hafnon (HfSiO4), F substitutional on O paired with the Hf vacancy, charge 0, spin 1/2, about C1 symmetry, nucleus: F with 1 Si at 1.62 Å and 1 Hf at 2.46 Å, part of the defect, 3.14 Å from the atom with the most spin by DD-PBE0 on HSE06 geometries (remark: this charge is never the stable one) => isotropic ¹⁹F hyperfine coupling constant -0.39 MHz, anisotropic ¹⁹F hyperfine constant b (A∥ = a + 2b) 2.94 MHz, ∫(ρ↑ − ρ↓) dV over the atom's Voronoi cell 0.001 electrons
hexagonal GaN, Be substitutional on Ga paired with the F interstitial, charge -1, spin 1/2, about Cs symmetry, nucleus: F with 1 Be at 1.54 Å, part of the defect, 2.05 Å from the atom with the most spin by r²SCAN on HSE06 geometries (remark: in a test radical the isotropic part was over 25% off the all-electron value) => isotropic ¹⁹F hyperfine coupling constant 538 MHz, anisotropic ¹⁹F hyperfine constant b (A∥ = a + 2b) 213 MHz